DFT results

According to vdW-DF-cx, Sr₂HfO₄ (space group Pbam) (+3% biaxial strain in the (001) plane) has a calculated bandgap energy of 3.49 eV.